{"compound": "KRb5Ag2Br4", "space_group": "C2/m", "method": "DFT-HSE06", "⟨d⟩ from the Ag site to its 6 NNs [angstrom]": 3.616}